First-principles data

[DFT-HSE06] In₄HgSeTe₂ in No. 10, pressure: 2 GPa (remark: doubtful: differences from other cells or methods may come from unequal k-meshes, smearings or other settings): DOS near EF (about ±0.2 eV) = 0.328 states/eV per atom
[PBEsol+SOC] TaZrMo₄ in No. 216, keeping the HfZrMo₄ lattice: DOS near EF (about ±0.2 eV) = 0.694 states/eV per atom
[DFT-HSE06] AlHfZn in No. 107: DOS near EF (about ±0.2 eV) = 0.458 states/eV per atom, average Fermi velocity = 5.833 10⁵ m/s, polycrystalline shear modulus in the Voigt-Reuss-Hill approximation = 46.82 GPa, E_Hill = 121.1 GPa, C11 = 172.2 GPa, C12 = 65.16 GPa
[r²SCAN+rVV10] Ti₃Ni₂Au₃ in No. 189: DOS near EF (about ±0.2 eV) = 0.656 states/eV per atom
[optB88-vdW] YZrBi in No. 129: DOS near EF (about ±0.2 eV) = 0.896 states/eV per atom
[DFT-PBEsol] Nb5Cr in Cmmm, at 5 GPa: DOS near EF (about ±0.2 eV) = 1.240 states/eV per atom
[OFR2] ditungsten boride in No. 140, (110) biaxial strain, ε = -1.5%: DOS near EF (about ±0.2 eV) = 0.556 states/eV per atom, strain energy per atom = 11.45 meV atom⁻¹, mean in-plane stress (negative in compression) = -10.22 GPa
[DFT-r2SCAN] TiNb₄AlC₂ in No. 187: DOS near EF (about ±0.2 eV) = 0.745 states/eV per atom
[DFT-r2SCAN] HfNb₂Mn in No. 71: DOS near EF (about ±0.2 eV) = 0.744 states/eV per atom, average Fermi velocity = 4.156 10⁵ m/s
[DFT-PBEsol] VRuSi in No. 107: DOS near EF (about ±0.2 eV) = 0.590 states/eV per atom, average Fermi velocity = 3.607 10⁵ m/s, polycrystalline shear modulus in the Voigt-Reuss-Hill approximation = 115.3 GPa, E_Hill = 298.8 GPa, C11 = 417.1 GPa, C12 = 135.5 GPa
[DFT-HSE06] NbPt₂S₆ in No. 12: DOS near EF (about ±0.2 eV) = 0.272 states/eV per atom
[DFT-r2SCAN] NbZn₂Mg in No. 123, keeping the NbZn₂Al lattice: DOS near EF (about ±0.2 eV) = 0.402 states/eV per atom, average Fermi velocity = 4.660 10⁵ m/s, direction-averaged Drude plasma frequency = 4.388 eV, intraband plasma frequency ωp (E ∥ ab) = 4.516 eV, bare c-axis plasma frequency ωp,c = 4.122 eV, mean ρ0 × λ over crystal directions = 15.06 10⁻¹⁶ Ω m²
[AM05] TiMo₂Si₂C₅ in No. 160, (0001) biaxial strain, ε = +2%: DOS near EF (about ±0.2 eV) = 0.414 states/eV per atom
[LDA (VWN)] Cr₂Ni in No. 227: DOS near EF (about ±0.2 eV) = 0.982 states/eV per atom
[PBEsol+SOC] Sc₂AuAg₃ in No. 99: DOS near EF (about ±0.2 eV) = 0.396 states/eV per atom
[DFT-r2SCAN] V₈Rh in No. 139, uniaxial strain ∥ [001]: +2.4%, transverse dimensions constant: DOS near EF (about ±0.2 eV) = 1.114 states/eV per atom, strain energy per atom = 6.752 meV atom⁻¹, uniaxial stress (tension positive) = 7.139 GPa